Simulation summary

Sn2PdRuSr (P4/nmm); r²SCAN; 5p-projected electron count per Sn site in the occupied bands 2.8; centroid of the occupied Sn 5p PDOS (EF = 0) -2.74 eV